Q: What does r2SCAN give for AlSrGeH (P3m1) ((10-10)-plane biaxial strain: +2%)?
A: The hole effective mass (harmonic mean over directions) is 0.337 m₀, the strain energy E<sub>s</sub> is 4.962 meV per atom and the ⟨σ<sub>∥</sub>⟩ (tension positive) is 2.067 GPa.

Task: estimate the PBEsol result for CuC<sub>2</sub>N<sub>3</sub> (Pnma) ((001)-plane biaxial strain: +1%).
Answer: strain energy E<sub>s</sub> -0.074 meV per atom and ⟨σ<sub>∥</sub>⟩ (tension positive) 0.244 GPa

Task: estimate the r2SCAN result for Ag<sub>2</sub>MnGaSe<sub>4</sub> (silver manganese gallium selenide) (Fmm2) (remark: doubtful: it includes the strain energy of another functional's geometry).
Answer: total-energy difference E − E(ordered I-4) 9.913 meV per atom

Q: What does MACE-MPA-0 (machine-learned potential) give for Mn<sub>4</sub>Fe intermetallic (I4/m) (remark: doubtful: it relaxed to a cell whose proportions differ from the given one's by over 8%; without LO-TO splitting)?
A: The highest Γ-point phonon frequency is 221 cm-1.

Task: estimate the MEAM (force field) result for Ti<sub>6</sub>NiAl intermetallic (Pm-3) ((001)-plane biaxial strain: +1%).
Answer: strain energy E<sub>s</sub> 2.911 meV per atom and ⟨σ<sub>∥</sub>⟩ (tension positive) 2.820 GPa

Q: What does PET-OMat-S (machine-learned potential) give for ordered Ba<sub>0.5</sub>Sr<sub>0.5</sub>Nb<sub>2</sub>O<sub>6</sub> (P2/m) ((100)-plane biaxial strain: -1.2%)?
A: The mean atomic volume is 14 Å³ per atom.

Task: estimate the SevenNet-l3i5 (machine-learned potential) result for TiInF<sub>6</sub> (titanium indium fluoride) (R-3) (remark: doubtful: it relaxed to a cell whose proportions differ from the given one's by over 8%).
Answer: Hill-averaged shear modulus G<sub>H</sub> 17.22 GPa, isotropic Young's modulus in the Voigt–Reuss–Hill (VRH) scheme 45.71 GPa, stiffness matrix element C11 67.12 GPa, stiffness matrix element C12 26.20 GPa, stiffness matrix element C13 39.04 GPa and stiffness matrix element C33 54.18 GPa

Q: What does r2SCAN give for Ti<sub>2</sub>PtNiGe<sub>2</sub> (titanium platinum nickel germanide) (R3m)?
A: The formation energy per atom is -0.8 eV per atom.